DFT results

When the gas-phase dissociation SnH(vinyl) → Sn(vinyl) + H is calculated with PBE0-D3(BJ)//ωB97X-D3(BJ) (remark: not checked against measurements), the energy required to break the bond at T = 0 K is 2.52 eV.
When the coincidence interface of Mo(001) with TiN(001) (8:9 heterointerface supercell, azimuthal angle 45°, misfit strain of -0.7% and -0.7% accommodated in TiN) is calculated with r²SCAN (remark: not checked against measurements; an idealized interface; a lower structure may exist), the work of cleaving inside the Mo, leaving its interfacial layer attached is 4.89 J/m2.
We ran r²SCAN on I_i in iridium (Fm-3m, No. 225) (I at its preferred site, with 6 Ir in its coordination shell) (remark: rough, from a coarse k-mesh) and found that its Ω_rel is 35.2 Å3.
When the aqueous oxidation of the In-As bond of In(OH)2(H2O)-AsH2 (a cluster model of InAs) by Cl2 (3 further explicit waters, etchant at 1 mol/L, multistep oxidation) is calculated with ωB97M-V/SMD//B3LYP-D4 (remark: this method missed its lab check; includes the metal's uptake of water; the metal may hold too few waters), the ΔE_elec of the reactant complex vs. separated reactants is -66.4 kJ/mol, the electronic energy of the first transition state relative to the separated reactants (In-Cl forms, As-Cl forms and Cl-Cl breaks) is -44.6 kJ/mol, the electronic energy of the intermediate relative to the separated reactants (with the bond whole and a new group other than water on the metal after the oxidant has split) is -333.9 kJ/mol, the TS2 electronic energy referenced to the free reactants (In-As bond-breaking step involving 3 H transfers) is -307.1 kJ/mol and the E_el(product complex) − E_el(separated reactants) is -400.4 kJ/mol.
When polar Pca2₁ ZrO2 containing Zn on 3.12% of cation sites together with compensating O-site vacancies on 1.56% of O sites (single-domain (111) epitaxial film at +2% in-plane biaxial strain, single Zr31ZnO63 SQS, 1 ∥ long axis, 3 ∥ polarization defined relative to the fluorite phase) is calculated with PBEsol (remark: not checked against measurements), the elastic stiffness C44 is 66 GPa, the elastic stiffness C55 is 54 GPa and the elastic stiffness C66 is 86 GPa.
We ran LAK on NiAs-type NiBi (P63/mmc) (r2SCAN structure) and found that its ⟨v_F⟩ is 7.55 ×10⁵ m/s.
When the reaction Al(C2H5)2(Cp)* → Al(C2H5)(Cp)* + C2H5* on Al/Ni-terminated NiAl(110) is calculated with rev-vdW-DF2 (remark: this method missed its lab check), the activation barrier relative to the adsorbed reactant is 0.34 eV and the E_TS − E(gas-phase reactant) is -1.01 eV.
We ran LAK + Boltzmann transport with a constant mean free path on MoNi4 (I4/m, No. 87) (r2SCAN-relaxed structure) (remark: the same calculation in r2SCAN missed its lab check) and found that its ordinary Hall coefficient for B ∥ a and ω_cτ ≪ 1 at 295 K (R_H < 0 for electrons) is 0.580 ×10⁻¹⁰ m³/C, its low-field ordinary Hall coefficient R_H at 295 K for B ∥ c is 1.84 ×10⁻¹⁰ m³/C and its ordinary Hall coefficient R_0 in the weak-field limit at 295 K, averaged over directions (negative for electron-like carriers) is 1.00 ×10⁻¹⁰ m³/C.
When an In atom (bonded to 5 O; 2.78 Å from the defect) at interstitial H (charge +1; as a hydroxyl; nearest metals In at 2.5 Å, Ga at 2.6 Å, In at 2.7 Å, In at 2.7 Å and In at 2.8 Å) in amorphous oxide with a metal composition of In:Ga:Zn = 3:1:1 is calculated with HSE06 on r2SCAN geometries (remark: such values missed their lab check, which had only other elements; a learned potential made the glass), the nuclear quadrupole interaction constant C_Q(¹¹⁵In) is -353 MHz.
We ran rev-vdW-DF2 on the band of the bend of OH bonded to two Hf (the higher in wavenumber of 2 such; one mode per cell) at the reacting site before the step O-H* + SiMe3Cl → O-SiMe3* + HCl on hydroxylated (-111) surface of monoclinic HfO2 with 2.3 terminal OH/nm² and 2.3 bridging OH/nm² (A_cell = 1.3 nm²) (remark: such values missed their lab check in r2SCAN+rVV10) and found that its vibrational frequency in the harmonic approximation is 1080 1/cm.
When As_Ga in gallium(III) nitride (neutral defects, 1 × 10²⁰ cm⁻³, 300 K, RTA) is calculated with r2SCAN + T-matrix and Boltzmann transport (remark: this method missed its lab check), the phonon frequency at 50% cumulative lattice thermal conductivity is 2.0 THz and the phonon MFP Λ at κ_cum/κ_L = 50% is 830 nm.
When O_i defect in amorphous Ga-Zn oxide, cation ratio Ga:Zn = 2:1 (site where it relaxes to a peroxide ion in the 0 charge state, with one O coordinated to Ga at 1.85 and 1.97 Å and the other to Zn at 2.03 Å and Ga at 2.13 Å) is calculated with HSE06 (relaxed in HSE06) (remark: a learned potential made the glass; not checked against measurements, and a related check on crystals missed; one site in one model), the E_CBM - E(-1/0) is 0.80 eV, the E_CBM - E(-2/-1) is 2.18 eV, the E(-2/0) - E_VBM is 1.41 eV, the E(-1/0) - E_VBM is 2.10 eV and the E(-2/-1) - E_VBM is 0.71 eV.
When an isolated neutral Ca–Pb atom pair (lowest state identified, atoms colliding head-on, vs. initial relative kinetic energy) is calculated with scalar-relativistic MP2 (remark: not checked against measurements), the minimum approach distance at an energy of 300 eV is 0.895 angstrom, the minimum approach distance at an energy of 1000 eV is 0.646 angstrom and the minimum approach distance at an energy of 3000 eV is 0.4542 angstrom.
When a surface Al atom (bonded to 6 Ru and 4 Al, and to Ta of the adsorbate; 0.1 Å below the adsorbate-free surface's top heavy atom; one of 2 alike) beside intact adsorbed Ta(NMe2)5 on pristine RuAl(110) (surface concentration Γ = 1.00 nm⁻²) is calculated with RPBE ΔSCF on r2SCAN+rVV10 geometries (remark: its lab check passed, but had no case like this; at best metastable, as a reacted form is lower), the Al 2p3/2 BE shift from the substrate signal is 0.10 eV.
When gaseous POCl (name: chlorooxophosphorus) is calculated with binary-encounter-Bethe (BEB) theory on Hartree-Fock orbitals with an ωB97M-V threshold (remark: not checked against measurements), the electron-impact TICS at 12 eV is 0.0761 Å², the electron-impact TICS at 15 eV is 0.625 Å², the electron-impact TICS at 20 eV is 2.14 Å², the electron-impact TICS at 30 eV is 4.46 Å², the electron-impact TICS at 50 eV is 6.47 Å² and the electron-impact TICS at 70 eV is 6.98 Å².
We ran optB88-vdW//rev-vdW-DF2 on α-boron trioxide (remark: not checked against measurements; has imaginary modes) and found that its free energy of formation from α-rhombohedral boron and O2 gas (1 bar) at 200 °C, harmonic approximation is -2.269 eV atom⁻¹, its free energy of formation from α-rhombohedral boron and O2 gas (1 bar) at 300 °C, harmonic approximation is -2.214 eV atom⁻¹ and its free energy of formation from α-rhombohedral boron and O2 gas (1 bar) at 400 °C, harmonic approximation is -2.161 eV atom⁻¹.
When the reaction BuCCH → C6H9* + H* (by C-H scission; BuCCH = 1-hexyne) on bare Ru(0001) (1.01 nm² cell) is calculated with rev-vdW-DF2//r2SCAN+rVV10 (remark: not checked against measurements), the reaction energy with the products still adsorbed, referenced to the separated reactants is -3.42 eV.
We ran ωB97X-D3(BJ) on the reactant-side complex (gas-phase protolysis, ScCl3 + HI → ScCl2I + HCl) (multiplicity = 1) and found that its Sc–Cl separation for the bond that undergoes scission in the reaction is 2.28 angstrom, its Sc-Cl Mayer bond order (bond broken by the reaction) is 1.06, its H–I separation for the bond that undergoes scission in the reaction is 1.61 angstrom, its H-I Mayer bond order (bond broken by the reaction) is 0.96, its d(Sc–I) for the bond formed by the reaction is 2.90 angstrom and its Mayer bond index of the Sc-I bond that the reaction creates is 0.43.
We ran LAK on Nb-substituted Si site in an a-SiO2 stack with Ru(0001) electrodes on both sides and 1.1 more O per square nanometre (interface 1, 2.5 Å from the electrode's outermost plane, site with 4 O neighbours, 10.5×10¹³ per cm²) (remark: one site in one model; only its sign was checked against measurements) and found that its change in the barrier to electrons at the gate electrode (positive when the effective work function goes up) is -0.21 eV.
When a V_Ga-B_Ga pair in gallium(III) arsenide (most stable configuration on the diffusion path) is calculated with HSE06 (remark: the same calculation in r2SCAN missed its lab check), the relaxation volume ΔV_rel of the -3 charge state, Fermi energy at the valence band edge is -34.2 Å3 and the V_rel (q = -3, E_F = CBM) is -90.4 Å3.
When polar orthorhombic (Pca21) ZrO2 with Dy on 6.25% of the cation sites and compensating vacancies on 1.56% of the O sites (stress-free, one quasi-random Zr30Dy2O63 cell, single domain, axis 1 the long one and 3 along the polarization as counted from fluorite) is calculated with PBEsol (remark: not checked against measurements), the elastic stiffness C11 is 346 GPa, the elastic stiffness C22 is 361 GPa, the elastic stiffness C33 is 356 GPa, the elastic stiffness C23 is 124 GPa, the elastic stiffness C13 is 113 GPa and the elastic stiffness C12 is 143 GPa.
When the electron-induced breakup of a free Ga(CF3) molecule into atomic gallium, the CF3⁺ cation and 2 outgoing electrons is calculated with CCSD(T)//ωB97X-D3(BJ) (remark: not checked against measurements), the 0 K thermochemical limit for the reaction is 11.84 eV.
We ran transition-state theory on rev-vdW-DF2//r2SCAN+rVV10 on the reaction HfCp(OMe)3 → Hf(OMe)3* + C5H5* (HfCp(OMe)3 = (cyclopentadienyl)trimethoxohafnium) on clean (110) surface of molybdenum (cell footprint 1.12 nm², gas pressure set to 10 Pa) (remark: this method missed its lab check on sticking probabilities; crowded by its periodic images; from a constrained structure, not a true saddle; the product can fall back, so it assumes a further step that takes 1 s; with estimated vibrations) and found that its log₁₀ of the net reaction rate per surface site (s⁻¹) at 150 °C, side reactions ignored is 3.0, its log₁₀ of the net reaction rate per surface site (s⁻¹) at 250 °C, side reactions ignored is 3.9, its log₁₀ of the net reaction rate per surface site (s⁻¹) at 350 °C, side reactions ignored is 3.5 and its log₁₀ of the net reaction rate per surface site (s⁻¹) at 450 °C, side reactions ignored is 3.0.
We ran PBE0-D3(BJ) on the gas-phase reaction ZnMe(OEt) → Zn(OEt) + Me and found that its reactant Zn-C distance to the leaving group is 1.904 angstrom, its total WMBO to the leaving ligand is 0.67, its relaxed force constant of the bond that breaks is 246 N/m, its total Bader charge of the departing ligand in the reactant complex is -0.34 e and its electronic dissociation energy to frozen fragments is 356 kJ/mol.
We ran RPBE//rev-vdW-DF2 on the surface reaction MoO2NBr(ads) → MoO2N(ads) + Br(ads) on the Mo/N-terminated (001) plane of β-Mo2N (remark: this method puts whole depositions too far uphill) and found that its energy change of the surface reaction, each species adsorbed on its own is -0.23 eV.
When the gas-phase EI fragmentation pathway TiCl(NH2)2 + e⁻ → [TiCl(NH2)]⁺ + NH2 + 2e⁻ is calculated with ωB97M-V//ωB97X-D3(BJ) (remark: not checked against measurements), the 0 K thermochemical limit for the reaction is 11.15 eV.
We ran scalar-relativistic r2SCAN on an isolated neutral Ar–Ti atom pair (lowest state found, positive when the dipole vector (− to +) points toward Ti) and found that its electric dipole moment at an internuclear distance of 1.1 Å is 0.74 D, its electric dipole moment at an internuclear distance of 1.2 Å is 0.62 D, its electric dipole moment at an internuclear distance of 1.3 Å is 0.52 D, its electric dipole moment at an internuclear distance of 1.4 Å is 0.19 D, its electric dipole moment at an internuclear distance of 1.5 Å is -0.23 D and its electric dipole moment at an internuclear distance of 1.6 Å is -0.68 D.
We ran HSE06 on interstitial H in amorphous In-Ga-Zn-O with an In:Ga:Zn atomic ratio of 1:1:4 (remark: a learned potential made the glass; not checked against measurements) and found that its σ over sites of the lowest single-hop barrier, proton hopping to another O, charge +1 is 0.26 eV.
When Al on Ga's site with added F near the interface of amorphous SiO2 on amorphous InGaZnO4 (model 2) (4.1 Å into the amorphous InGaZnO4 from interface 1) is calculated with r²SCAN (remark: one site in one model; includes a wider rearrangement of the stack; not checked against measurements), the binding energy relative to interstitial F 7.0 Å into amorphous InGaZnO4, bound positive, Fermi level at the amorphous InGaZnO4 valence band edge is -0.02 eV, the binding energy (positive if bound) relative to interstitial F 7.0 Å into the amorphous InGaZnO4, Fermi level at mid-gap of amorphous InGaZnO4 is 0.12 eV and the E_b(F) referenced to F interstitial 7.0 Å inside a-InGaZnO4, bound > 0, E_F = E_C of a-InGaZnO4 is 0.12 eV.
When the reaction B-O + HCl → B-Cl + H-O of one molecule with one B-O bond in BPSG with an atomic ratio B:P:Si = 3:2:14 (modeled as Si28B6P4O75) (at one 1.37 Å bond chosen for a low-energy saddle point, where the B under attack has 3 O neighbours and the leaving O has 1 B and 1 Si, its other bond lying at 118° to this one) is calculated with r2SCAN on r2SCAN+rVV10 geometries (remark: the same calculation in r2SCAN+rVV10 missed its lab check on reaction energies; the glass is a bond-switching model; the attacked bond doesn't fully break), the overall reaction energy from the free gas molecule and guest-free glass to the product (negative if downhill) is 0.65 eV.
When O incorporated interstitially just under the mixed Ni–Si termination of NiSi(111) (axes b < a < c, 1.3 O atoms/nm², most stable site up to 2.15 Å deep) is calculated with RPBE on rescaled rev-vdW-DF2 geometries (remark: the same calculation in rev-vdW-DF2 missed its lab check on pure metals; a host atom moved far off its site; metastable, as a structure with a displaced host atom lies over 1 eV lower), the O absorption energy relative to H2O(g) − H2(g) (negative if exothermic) is 2.54 eV and the energy relative to adsorbed O is 3.54 eV.
When the reaction Rh* + 2 Hacac(g) → Rh(acac)2(g) + H2(g) at the added Rh atom (originally bonded to 3 Rh) on adatom-bearing Rh(111) (A = 1.55 nm² per surface cell) is calculated with r2SCAN+rVV10 (remark: not checked against measurements; r2SCAN+rVV10's magnetism here may be an artefact), the overall reaction energy, normalized per atom removed is 0.33 eV.